Computed values

Calculations on Ge3Te4 (space group R-3m, No. 166) with r²SCAN+rVV10 yield an atomic volume of 27.3 Å³ per atom.